Computed values

[DFT-HSE06] Cu2HgGeS3Se (Cm): calculated smallest direct gap = 1.014 eV
[DFT-PBEsol] NaTl3Br4 (sodium thallium bromide) (Cmmm), neutral vacant Na site (Va_Na), 32-atom cell, from the pure elements: defect formation energy = 3.0 eV